We ran HSE06@PBE on Cd6S3Se2Te (Cm) (-1.5% uniaxial strain along [001], other dimensions held) and found that its calculated band gap is 1.4 eV.
We ran PBEsol on TaNbS5 (Cmcm) and found that its calculated band gap is 0.0 eV.